DFT results

Compound, Symmetry, System, Method, Result
tetragonal Cu₂InGaTe₄, I-4, -, "AMSET without the carriers' screening of phonons (r²SCAN's bands fitted to HSE06's, with spin-orbit coupling)", Seebeck coefficient with 10¹⁹ electrons per cm³ at 900 K by AMSET -245 μV/K; rate at which polar phonons scatter electrons in the pure crystal at 900 K 37.6 per ps; share of polar phonons in the pure crystal's scattering of electrons at 900 K 82 %
SrSb3, C2/m, (201) surface, r2SCAN, work function 4.00 eV
defect chalcopyrite HgIn₂Te₄, -, (102) face, r²SCAN+rVV10, surface energy 0.46 J/m²
CaSc4Rh5, P4/mmm, -, r2SCAN, net magnetic moment 0.00 μB per atom